Computed values

PBEsol predicts that RhZr2Mg in P4mm, No. 99 (at 6 GPa) has a volume of 18.1 Å³/atom.
LDA gives In2Ga2As3P in C2 a formation energy of -0.27 eV/atom.
Stillinger-Weber (force field) gives Hg3SSe2 in P3m1, No. 156 (-0.8% uniaxial strain along [11-20]) a lowest optical phonon at the zone centre (negative if imaginary) of 22.91 cm⁻¹.
PET-OMat-S (machine-learned potential) predicts that IrOsSrSe6 in P312, No. 149 (remark: doubtful: it relaxed to a cell whose proportions differ from the given one's by over 8%) has a formation energy of -0.41 eV/atom.
DD-r2SCANH predicts that BiLaO4 in I4_1/a, No. 88 (on the lattice of LaSbO4) has a calculated band gap of 3.40 eV.
PBEsol gives AlCuPd2 in Cmmm, No. 65 a lowest optical phonon at the zone centre (negative if imaginary) of -34.82 cm⁻¹.
MS-B86bl predicts that Al3Co2Ni in P4/mmm, No. 123 has a calculated band gap of 0.00 eV.
PET-OMat-S (machine-learned potential) gives IrGe2 in Pnnm, No. 58 a formation energy of -0.25 eV/atom.
HSE06 gives SnZn2Se4 in P-42m, No. 111 a calculated band gap of 1.45 eV.
HSE06 gives HfSi2GeO8 in Cmm2, No. 35 (remark: doubtful: it includes the strain energy of another functional's geometry) a formation energy of -2.56 eV/atom.
SevenNet-0 (machine-learned potential) predicts that V4Ta2C3 in P3m1, No. 156 has a shear modulus (Hill average) of 68.44 GPa, a Young's modulus (Hill average) of 181.9 GPa, an elastic constant C11 of 287.0 GPa, an elastic constant C12 of 119.8 GPa, an elastic constant C13 of 123.3 GPa and an elastic constant C33 of 285.7 GPa.
r2SCAN gives Co4Ni in I4/m, No. 87 a net magnetic moment of 1.61 μB/atom.
LDA predicts that CdV2Cl6 in C2/m, No. 12 (remark: not the ground state) has a largest spin moment on one atom of 2.580 μB.
LDA gives Pb4SeS2Te in C2/m, No. 12 a shear modulus (Hill average) of 33.78 GPa, a Young's modulus (Hill average) of 85.03 GPa, a highest zone-centre vibration of the computed cell of 189.3 cm⁻¹, a Poisson's ratio (Hill average) of 0.259, a longitudinal speed of sound in a polycrystal of 3.496 km/s and a transverse speed of sound in a polycrystal of 1.995 km/s.
PBEsol gives MoWTa2C4 in Pmm2, No. 25 (on the lattice of Ta2WMoN4) an electron-phonon coupling constant λ of 0.943 and an electrons' mean free path at 300 K of 3.228 nm.
r2SCAN gives Ti3Cu2 in I4/mmm (on the lattice of Zr3Cu2) a mean distance to the nearest neighbour of 2.816 Å and a mean distance from the Ti site to its first shell of neighbours of 3.078 Å.
HSE06 gives HfTiNbSn in P4mm a calculated band gap of 0.00 eV.
HSE06 gives CuNiIrBa in R3m, No. 160 (+1.6% biaxial strain in the (0001) plane) a calculated band gap of 0.00 eV.
HSE06 gives V2O2IBr3 in P1 a net magnetic moment of 0.25 μB/atom.
rev-vdW-DF2 predicts that AlPdCuZr in F-43m, No. 216 has a density of states within about 0.2 eV of the Fermi level of 0.404 states/eV per atom and a mean Fermi velocity of 4.463 10⁵ m/s.
HSE06 predicts that AuNbTiZr in P4mm, No. 99 (remark: doubtful) has a mean Fermi velocity of 4.223 10⁵ m/s.
PET-MAD-S 1.6 (machine-learned potential) predicts that Sc6As2PSe3 in C2/m, No. 12 has a transverse speed of sound in a polycrystal of 3.374 km/s and an elastic Debye temperature of 409.5 K.
LDA predicts that manganese sulfide in I-4m2, No. 119 has a net magnetic moment of 0.00 μB/atom.
AK13 predicts that AgCsO2 in C2/c, No. 15 (remark: doubtful) has a hole mass (harmonic mean over directions) of 3.309 m_e.